With DFT (LDA), we obtain for neutral antisite Mo on the Ta sublattice (Mo_Ta) in hexagonal Ta2MoN3 (P-6m2) (24-atom supercell) a density of states within about 0.4 eV of the Fermi level of 0.366 states/eV per atom.
With TM, we obtain for TaW (P4/nmm) a density of states within about 0.4 eV of the Fermi level of 0.744 states/eV per atom.
Calculations on tetragonal Sc2TiSnN (P4/mmm) with DFT-HSE06 yield a density of states within about 0.4 eV of the Fermi level of 0.645 states/eV per atom.
With DFT-HSE06, we obtain for trigonal Ti2V5W5 (P3m1) a density of states within about 0.4 eV of the Fermi level of 0.924 states/eV per atom.
Calculations on Au incorporated on the Pt sublattice (Au_Pt) in monoclinic MnPt2Ag (P2/m) (1/16 substitution) with DFT-PBEsol yield a density of states within about 0.4 eV of the Fermi level of 0.658 states/eV per atom, a net spin moment of the cell of 0.000 μB and a largest spin moment on one atom of 3.463 μB.
With WC, we obtain for neutral antisite Pt on the Mg sublattice (Pt_Mg) in trigonal Mg3Y3PtCuZn (P3) (27-atom supercell) a density of states within about 0.4 eV of the Fermi level of 0.760 states/eV per atom.
With DFT-PBEsol, we obtain for Sr substituting for Ba in BaPtAuAs2 (Cmme) (1 in 6) a density of states within about 0.4 eV of the Fermi level of 0.287 states/eV per atom.
Calculations on Al incorporated on the Si sublattice (Al_Si) (next to 2 Nb, 9 Si and 3 W) in orthorhombic Nb2WSi6 (C222) (16.7% Al doping) with DFT-PBEsol yield a density of states within about 0.4 eV of the Fermi level of 0.331 states/eV per atom.
With HISS, we obtain for Mn substituting for Nb (site 2 of 2) in Nb2C (Pnma) (1 in 16) a density of states within about 0.4 eV of the Fermi level of 0.258 states/eV per atom, a spin polarisation near the Fermi level of 7.02 %, a net spin moment of the cell of 2.495 μB and a largest spin moment on one atom of 3.474 μB.
With DFT-PBEsol, we obtain for the neutral Mg vacancy (V_Mg) (next to 4 Au, 2 Mg and 8 Zn) in orthorhombic Mg2AuZn3 (Fmmm) (36-atom supercell) a density of states within about 0.4 eV of the Fermi level of 0.295 states/eV per atom.
Calculations on a neutral Al-on-Ca antisite in CaScPt2Al (I-4m2) (25-atom cell) with r²SCAN+rVV10 yield a density of states within about 0.4 eV of the Fermi level of 0.499 states/eV per atom.
Calculations on tetragonal Mg6In2N (P4/mmm) with r²SCAN+D3(BJ) yield a density of states within about 0.4 eV of the Fermi level of 0.287 states/eV per atom.